DFT results

Within DFT (LDA), a CuAuSn(001) slab [#139] (6.5 Å slab) (remark: doubtful: it includes the strain energy of another functional's geometry) is found to have an E_surf of 0.8 J/m2.